Computed values

When orthorhombic Lu$_2$Sn$_3$Ge in Pmma, orthorhombic is calculated with DFT (r2SCAN), the net magnetic moment μ is 0.00 μB per atom. When tetragonal potassium tetrafluoroaluminate in P4/mbm, tetragonal is calculated with DFT (r2SCAN), the D$_{calc}$ is 3.03 g/cm³, the energy relative to competing phases is -11 meV atom⁻¹ and the atomisation energy per atom is 4.97 eV atom⁻¹.